the aqueous equilibrium [Mg(HSO4)(H2O)5]⁺ ⇌ [Mg(SO4)(H2O)5] + H⁺, ligand, in any protonation state: sulfate / PBE0-D3(BJ)/SMD//B3LYP-D4 with 12 explicit outer waters (remark: the same calculation in ωB97M-V/SMD missed its lab check; the method's mean absolute error on like measurements is 2.2 log units) / pKa (25 °C): -0.3